{"formula": "freestanding ZrO2 membrane with (110) faces and 10 cation layers, derived from the polar oIII polymorph (Pca2_1)", "case": "polar along c, both faces bare", "xc": "one-shot HSE06 on r2SCAN+rVV10 orbitals and geometries", "remark": "not checked against measurements", "surface energy (mean of both faces) [J/m²]": 1.53, "energy relative to the bulk monoclinic (P21/c) phase [meV per cation]": 418.2, "energy of the crystal that it was cut from relative to the bulk monoclinic (P21/c) phase [meV per cation]": 62.4}
{"formula": "a free-standing (111) film of 4 cation layers cut from cubic (fluorite, Fm-3m) CeO2", "case": "bare", "xc": "r2SCAN on r2SCAN+rVV10 geometries", "remark": "not checked against measurements", "surface energy (mean of both faces) [J/m²]": 0.84, "energy relative to the bulk cubic (fluorite, Fm-3m) phase [meV per cation]": 335.5, "magnitude of the difference between its faces' vacuum levels [eV]": 0.00}
{"formula": "a free-standing (010) film of 12 cation layers cut from monoclinic (P21/c) HfO2", "case": "bare", "xc": "PBEsol on r2SCAN+rVV10 geometries", "remark": "not checked against measurements", "surface energy (mean of both faces) [J/m²]": 1.50, "energy relative to the bulk monoclinic (P21/c) phase [meV per cation]": 205.3, "magnitude of the difference between its faces' vacuum levels [eV]": 0.00}
{"formula": "a free-standing (001) film of 4 cation layers cut from brookite (Pbca) TiO2", "case": "indexed on a 9.2 × 5.4 × 5.1 Å cell, bare", "xc": "one-shot HSE06 on r2SCAN+rVV10 orbitals and geometries", "remark": "not checked against measurements", "surface energy (mean of both faces) [J/m²]": 1.05}
{"formula": "isolated AlN(11-20) slab of 10 cation planes built from the P6_3mc wurtzite phase", "case": "biaxial strain ε = -2%, bare surfaces", "xc": "PBEsol on r2SCAN+rVV10 geometries", "remark": "not checked against measurements", "surface energy (mean of both faces, relative to the equally strained crystal) [J/m²]": 2.55, "energy relative to the bulk wurtzite (P63mc) phase without strain [meV per cation]": 436.0, "energy of the equally strained crystal that it was cut from relative to the bulk wurtzite (P63mc) phase without strain [meV per cation]": 27.8, "magnitude of the difference between its faces' vacuum levels [eV]": 0.00}
{"formula": "free-standing (-111) slab of monoclinic (P21/c) Hf0.5Zr0.5O2 with 5 cation layers", "case": "alternating Hf and Zr planes, 1 O per surface per 44 Å² cell replaced by 2 Cl each", "xc": "LDA on r2SCAN+rVV10 geometries", "remark": "not checked against measurements", "surface energy (mean of both faces, relative to the crystal and free HCl and H2O at 0 K) [J/m²]": 0.51, "energy relative to the bulk monoclinic (P21/c) phase and free HCl and H2O at 0 K [meV per cation]": 140.9, "energy change from the bare film (per O replaced by 2 Cl, taking up HCl and giving off H2O, negative if favorable) [eV]": -2.273, "magnitude of the difference between its faces' vacuum levels [eV]": 0.03}
{"formula": "PtSi", "sg": "Pnma", "case": "(001) surface, outer planes as cut: Pt/Pt/Si/Si at depths of 0.0/0.7/1.3/2.3 Å, axes: 5.7 × 3.6 × 6.0 Å", "xc": "RPBE//rev-vdW-DF2", "remark": "not checked against measurements", "surface energy (at mid-range chemical potentials) [J/m²]": 1.43}
{"formula": "vanadium trialuminide (VAl3)", "sg": "I4/mmm", "case": "(213) surface plane, outer planes as cut: V/Al/Al/Al at depths of 0.0/0.4/0.7/1.1 Å, axes: 3.8 × 3.8 × 8.3 Å", "xc": "rev-vdW-DF2", "remark": "not checked against measurements", "surface energy (at mid-range chemical potentials) [J/m²]": 2.36, "surface energy (Al-poor limit) [J/m²]": 2.26, "surface energy (Al-rich limit) [J/m²]": 2.46}
{"formula": "ruthenium monosilicide (RuSi)", "sg": "Pm-3m", "case": "(100) surface plane, outer planes as cut: Ru/Si/Ru/Si at depths of 0.0/1.5/2.9/4.4 Å", "xc": "r2SCAN+rVV10//rev-vdW-DF2", "remark": "not checked against measurements", "surface energy (at mid-range chemical potentials) [J/m²]": 3.44}
{"formula": "nickel monosilicide (NiSi)", "sg": "Pnma", "case": "(101) surface plane, outer planes as cut: Si/Ni/Ni/Ni2 at depths of 0.0/0.1/0.2/1.6 Å, axes: 5.2 × 3.4 × 5.6 Å", "xc": "r2SCAN+rVV10//rev-vdW-DF2", "remark": "not checked against measurements", "surface energy (at mid-range chemical potentials) [J/m²]": 2.67}
{"formula": "niobium trialuminide (NbAl3)", "sg": "I4/mmm", "case": "(102) surface plane, axes: 3.8 × 3.8 × 8.6 Å", "xc": "optB88-vdW//rev-vdW-DF2", "remark": "not checked against measurements", "surface energy [J/m²]": 2.23}
{"formula": "nickel disilicide (NiSi2)", "case": "(331) surface plane, fluorite structure, unreconstructed, terrace ending in a whole Si-Ni-Si layer, vicinal to (111), second lowest-energy edge termination in PBEsol at midway chemical potentials, whose least coordinated atom is Ni with 4 neighbours, with 1 fewer Si atom per period than the crystal and its terraces would have", "xc": "LDA on rescaled PBEsol geometries", "remark": "not checked against measurements", "surface energy (chemical potentials midway between the pure elements' limits) [J/m²]": 1.66}